Simulation summary

Crystal & Space group & System & Method & V/N [A^3/atom] \\
\hline
AgCoTe₄ & P2/m & under an applied pressure of 1 GPa & BLYP & 28.0 \\
Al₂MoTi₅C₄ & P3̄m1 & - & optPBE-vdW & 12.8 \\
AlLuY₂O & P4/mmm & under an applied pressure of 5 GPa & vdW-DF2 & 20.7 \\
Ga2Al3P3As2 & R3m & +1% biaxial strain in the (0001) plane & PBEsol & 21.6 \\
Cd₂RuTa₃ & P4/mmm & - & PET-OMat-S (machine-learned potential) & 18.2 \\
MoWVSi₆ & Fmm2 & - & r2SCAN+SOC & 13.1 \\
TiAu₂F₆ & P3̄1m & - & LDA+U & 12.9 \\
PF5 & P63/mmc & at 0.5 GPa & r2SCAN+D3(BJ) & 12.4 \\